Computed values

According to PW91, As4Au4Co4LaY (space group Pm) has a net magnetic moment μ of 0.13 μB per atom.
At the LDA level, MoSeTe (space group P63mc) (remark: doubtful: it includes the strain energy of another functional's geometry) shows an E_f of -0.45 eV/atom.